First-principles data

As measured, Zr(SO4)2·4H2O (Fddd) has a refractive index of 1.646 (zircosulfate, orthorhombic, at 589 nm). Within r2SCAN+rVV10 shifted to the HSE06 gap, Zr(SO4)2·4H2O in Fddd is found to have a static refractive index n(0) of 1.66, a high-frequency dielectric constant of 2.76, a refractive index at a wavelength of 589 nm of 1.68, a Δn(λ → ∞) of 0.046, a double refraction for 589 nm light of 0.049 and an Abbe number of 62. Sc₃Mg₁₂Ag in P4/mmm was studied in DFT (r2SCAN), where its atomic volume equals 22.1 A^3/atom.